Simulation summary

alpha-cristobalite SiO2 (101) surface carrying 4.9 × 10¹⁴ single silanols/cm², band of the symmetric Si-C stretch of CH3 bonded to Si (mixed with the symmetric Si-O stretch of O bonded to two Si; one mode per cell) at the reacting site before the step O-SiMe3* + SiH(NMe2)3 → O-SiH(NMe2)2* + SiMe3(NMe2) (earlier: SiMe3(NMe2) binds at O-H and loses NMe2 as HNMe2), 1.6 nm² cell / r2SCAN+rVV10 (remark: such values missed their lab check in r2SCAN+rVV10; less sure, as it couples to atoms that were held) / harmonic frequency 600 cm⁻¹ / ω_harm (D in place of H) 545 cm⁻¹